According to r²SCAN+rVV10, a (100)-oriented surface of Na₃Li₃Sb₂F₁₂ (space group Ia3̄d, #230) (remark: perhaps lowered by a distortion) has an E_surf of 0.25 J m⁻².
At the r2SCAN level, the (001) surface of NaTaNb2O5F6 (space group C2/c) shows an E_surf of 0.25 J m⁻².
At the r2SCAN level, the (121) surface of Al4SiTe4 (space group I-4) shows an E_surf of 0.56 J m⁻².
At the PBEsol level, a (210)-oriented surface of Rh₂Te (space group Fm3̄m, #225) shows an E_surf of 1.04 J m⁻².
According to r2SCAN, a (101̄0)-oriented surface of PbMo₆O₁₂ (space group R3̄, #148) (remark: may be polar) has an E_surf of 1.02 J m⁻².
According to r²SCAN+rVV10, a (001)-oriented surface of BPH₄ (space group Pmmn, #59) has an E_surf of 0.13 J m⁻².
According to r²SCAN+rVV10, a (111)-oriented surface of Se₅S (space group C2/c, #15) has an E_surf of 0.25 J m⁻².
According to r2SCAN, a (010)-oriented surface of Ir₄GeSi₃ (space group Pm, #6) has an E_surf of 1.95 J m⁻².
At the r2SCAN level, a (001)-oriented surface of Pd₅Cu₂In₂ (space group Cmcm, #63) shows an E_surf of 1.43 J m⁻².
According to r2SCAN, the (10-11) surface of ZrTi3 (space group P6/mmm) has an E_surf of 1.96 J m⁻².
At the r2SCAN level, the (111) surface of MnAu3 (space group Pm-3m) shows an E_surf of 0.92 J m⁻².
At the r2SCAN level, a (110)-oriented surface of V₃W₆Mo₂ (space group C2/m, #12) shows an E_surf of 3.46 J m⁻².